First-principles data

Task: estimate the rev-vdW-DF2 result for the conversion of adsorbed Rh(acac)(CO)2 into Rh(CH3C(O)CHC(CH2)O)(CO)2* and H* on Rh(111) pre-covered with 7.6 CO species nm⁻² (1.57 nm² cell, acac: acetylacetonate) (remark: this method missed its lab check on clean surfaces' barriers; the barrier may be far too high, as the path may not begin at the reactant's lowest pose).
Answer: activation energy (Ea) relative to the adsorbed reactant state 0.95 eV, apparent activation barrier, referenced to the gas-phase reactant -1.43 eV and transition-state destabilization relative to the clean surface, both energies referenced to the gas (positive = less stable) 1.49 eV

Task: estimate the optB88-vdW//rev-vdW-DF2 result for the reaction EtCpH* → (EtCp)* + H* on Al/Ru-terminated RuAl(110) (EtCpH: 1-ethylcyclopentadiene) (remark: the same calculation in rev-vdW-DF2 missed its lab check).
Answer: activation energy (Ea) relative to the adsorbed reactant state 0.58 eV and apparent activation barrier, referenced to the gas-phase reactant -1.47 eV

Q: What does RPBE//rev-vdW-DF2 give for the reaction Ir(C2H4)2(acac)* → Ir(CH3C(O)CC(CH3)O)(C2H4)2* + H* on Ir(111) precovered with 11.2 Al per nm² (1.61 nm² cell, acac: acetylacetonate) (remark: the surface itself rearranges; an adsorbed state may be short-lived; the barrier may be too high, as the path starts above the reactants' lowest state; the search may have missed a lower arrangement of the layer)?
A: The activation energy (Ea) relative to the adsorbed reactant state is 1.94 eV.

Task: estimate the rev-vdW-DF2 result for the reaction Cu(acac)* → Cu(CH3C(O)CHC(CH2)O)* + H* on Al/Cu-terminated θ-CuAl2(101) (acac: acetylacetonate) (remark: this method missed its lab check).
Answer: activation energy (Ea) relative to the adsorbed reactant state 1.13 eV

Q: What does RPBE//rev-vdW-DF2 give for the reaction Mo(CH2CHCH2)Cp(CO)2* → Mo(CH2CHCH2)Cp(CO)* + CO* on Mo(110) precovered with 4.6 O per nm² (lateral cell area: 1.75 nm²)?
A: The activation energy (Ea) relative to the adsorbed reactant state is 0.36 eV.

Task: estimate the RPBE//rev-vdW-DF2 result for the cleavage of NH3* into NH2* and H* on the (10-15) face of ruthenium predosed with 2.4 Me-amd per square nanometre (1.69 nm² cell, Me-amd: N,N'-dimethylacetamidinate).
Answer: activation energy (Ea) relative to the adsorbed reactant state 1.31 eV and reverse Ea relative to isolated adsorbed products 1.44 eV

Task: estimate the RPBE//rev-vdW-DF2 result for the reaction CH3CH(CH2)CH3* → CH3C(CH2)CH3* + H* on Al-terminated NiAl(100) (remark: the barrier may be too low, as DFT didn't follow the whole path).
Answer: activation energy (Ea) relative to the adsorbed reactant state 0.82 eV

Q: What does rev-vdW-DF2 give for the reaction SiH3CH3* → CH3* + SiH3* on Ni/Si-terminated NiSi(111) precovered with 1.9 (EtCp) per nm² (lateral cell area: 1.54 nm²) (remark: this method missed its lab check on clean surfaces' barriers; only an estimate, as no saddle converged)?
A: The activation energy (Ea) relative to the adsorbed reactant state is 0.91 eV, the reverse Ea relative to isolated adsorbed products is 2.08 eV and the apparent activation barrier, referenced to the gas-phase reactant is 0.58 eV.

Q: What does r2SCAN+rVV10//rev-vdW-DF2 give for Co(CO)4(ads) → Co(CO)3(ads) + CO(ads) on the Si-terminated (111) surface of CoSi2 at a CH3 precoverage of 5.4 nm⁻² (lateral cell area: 1.12 nm²) (remark: the same calculation in rev-vdW-DF2 missed its lab check on clean surfaces' barriers; the surface itself rearranges; only an estimate, as no saddle converged)?
A: The activation energy (Ea) relative to the adsorbed reactant state is 0.34 eV.